Calculated properties

Calculations on ZrRhNiCu (Pmmm) with RPA@r²SCAN yield a ΔHf of -0.49 eV/atom.

With DFT-HSE06, we obtain for Ta2V5 (I4/mmm) a ΔHf of 0.02 eV/atom.

Calculations on Sc3PdAg2 (P4/mmm) with r²SCAN+D3(BJ)-ATM yield a ΔHf of -0.50 eV/atom.

Calculations on SnHgSeTe (P6_3mc) with MS1 (remark: doubtful: it includes the strain energy of another functional's geometry) yield a ΔHf of -0.14 eV/atom.

With PET-MAD-S 1.6 (machine-learned potential), we obtain for MgZnZrTiN4 (P2/m) a ΔHf of -1.32 eV/atom.

Calculations on SrPbO2 (Pmc21) with DFT (LDA) yield a ΔHf of -2.28 eV/atom.

With DFT-r2SCAN, we obtain for Sr3AsBr3 (Pm-3m) a ΔHf of -2.19 eV/atom.

Calculations on Ca3W2N6 (I4/mmm) with DFT-PBEsol yield a ΔHf of -1.03 eV/atom.

With r²SCAN+D3(BJ), we obtain for ScZrLiZn (P4mm) a ΔHf of -0.04 eV/atom.

With SevenNet-0 (machine-learned potential), we obtain for TaNbN2 (P31m) a ΔHf of -0.94 eV/atom.

With DFT-r2SCAN, we obtain for ReNiPdSe6 (P312) (remark: doubtful: it includes the strain energy of another functional's geometry) a ΔHf of -0.18 eV/atom.

Calculations on Cd4Hg3S6Se (R3m) with PET-MAD-S 1.6+D3(BJ) (machine-learned potential) yield a ΔHf of -0.59 eV/atom.

With DFT (LDA), we obtain for orthorhombic ZnGeN2 (Pna2_1) (remark: doubtful: it includes the strain energy of another functional's geometry) a ΔHf of -0.57 eV/atom.

Calculations on TiSi3C4 (Pmm2) with DFT-PBEsol yield a ΔHf of -0.14 eV/atom.

With DFT-HSE06, we obtain for Ba2PtH4 (I4/mmm) a ΔHf of -0.68 eV/atom.

Calculations on ordered HgIn0.5Al0.5Cl2 (Cm) with DFT-PBEsol yield a ΔHf of -0.97 eV/atom.

With DFT (LDA), we obtain for Cs2Al2P2S (C2/m) a ΔHf of -0.88 eV/atom.

Calculations on Hf3TiC2N2 (Cmmm) with DFT (LDA) yield a ΔHf of -1.62 eV/atom.

Calculations on GaAlSb2 (Pmc21) with DFT-PBEsol yield a ΔHf of -0.11 eV/atom.

With TPSS, we obtain for MgAlPSe (R3m) (remark: doubtful: it includes the strain energy of another functional's geometry) a ΔHf of -0.91 eV/atom.

With r²SCAN+D3(BJ), we obtain for HfAuCl6 (P-1) a ΔHf of -1.42 eV/atom.

Calculations on HfW2C2 (Immm) with SevenNet-l3i5 (machine-learned potential) yield a ΔHf of -0.32 eV/atom.

Calculations on ordered Sc0.5In0.25Ga0.25N (Amm2) with r²SCAN+D3(BJ) yield a ΔHf of -1.09 eV/atom.

With LAK, we obtain for CdTl4Sb4Se (R3m) (remark: doubtful: it includes the strain energy of another functional's geometry) a ΔHf of -0.03 eV/atom.